Calculations on NiAuIn2 (space group Imm2) with r2SCAN yield a field gradient Vzz (Ni) of 1.04 ×10²¹ V/m², a field gradient's asymmetry (Ni) of 0.56, a quadrupole coupling size (Ni) of 4.08 MHz and a highest NQR line (Ni) of 2.14 MHz.